Crystal, Space group, System, Functional, Remark, Result
InGa4As5, Cm, "(010) surface, 6.1 Å film", HSE12s, -, electron affinity (EA) 4.57 eV
HfNb2Ti3C6, C2/m, "neutral Ti-on-Nb antisite, 36-atom cell", LDA, -, N(E) within ~0.4 eV of EF 0.263 states/eV per atom
Ag1 Pt1(0001) slab, R-3m, t_film = 9.4 Å, r2SCAN, doubtful, E_vac − EF 4.75 eV
Al1 Cr1 La3 S7, P6_3, "neutral vacancy on the La sublattice, 24 atoms/cell", r2SCAN, -, mean outward NN displacement Δr around the defect 0.030 Å; maximum atomic displacement in the host lattice 0.205 Å